Computed values

tetragonal NaMg4Ag3Sb4 (P-42m), temperature: 300 | Boltzmann equation in PET-MAD, on a structure that the potential relaxed and DFT didn't | isotropic average of the lattice thermal conductivity κl at 300 K from MLP-based BTE calculations: 0.83 W/mK | lattice thermal conductivity (LTC) along the highest-LTC direction, MLFF-based BTE, 300 K: 0.84 W/mK | min. principal κL (300 K, BTE, MLIP): 0.82 W/mK | κL anisotropy (max/min) at 300 K from the phonon BTE with an ML potential: 1.02 | isotropic average of κl at 300 K in the absence of isotopic disorder (MLFF-based Boltzmann transport calculation): 0.83 W/mK | avg. phonon linewidth/frequency (300 K, BTE, ML potential): 6.7 %
Ba4Hf3PoO12 (I4/m) | DFT-r2SCAN (remark: or more) | electron effective mass in the heaviest direction: 50 m0
tetragonal MoSi (P4/nmm) | DFT-r2SCAN | planar-surface αs: 46 % | −Re(ε)/Im(ε) at a wavelength of 633 nm: 0.00 | R at 633 nm: 55 % | reflectance difference between polarizations at 633 nm: 15 points | ratio of the second-largest to the largest principal plasma energy: 1
cubic Rb2NiF6 (Fm-3m) | DFT-r2SCAN | net magnetic moment μ: 0.00 μB/atom
1T-ZrS2 | DFT-HSE06 | calculated smallest direct band-gap energy Eg,dir: 2.38 eV
hexagonal AcF3 (P63/mmc) | r²SCAN+rVV10 | calculated band gap Eg: 7.75 eV
Na2PtCuH6 (Fm-3m) | DFT-r2SCAN | ρ_calc: 5.71 g/cc | E_coh: 2.84 eV atom⁻¹ | electronic DOS g(EF): 0.11 per eV per atom
orthorhombic Li7B2 (Cmmm) | DFT-r2SCAN | V/N: 16.3 Å³ per atom
orthorhombic TlPb2Te2Br (Immm) | DFT-r2SCAN | enthalpy of formation: -0.63 eV atom⁻¹
orthorhombic Tl3I2Br (Cmmm) | r²SCAN+rVV10, averaged at 300 K | average hole effective mass: 0.44 m0
rhombohedral PbHgO2 (R-3m) | optB86b-vdW | enthalpy of formation: -0.76 eV atom⁻¹
hexagonal ZrTiInC (P-6m2) | DFT-PBEsol | bulk resistivity at room temperature: 13.7 μΩ cm